[DFT-PBEsol] chlorine adatom on tungsten (211): distance to the nearest W atom (at the easiest hop's saddle) = 2.28 Å, height above the clean surface's outermost atom (at the easiest hop's saddle) = 2.41 Å, Bader charge (at the easiest hop's saddle) = -0.54 e, magnitude of its Hirshfeld spin moment (at the easiest hop's saddle) = 0.00 μB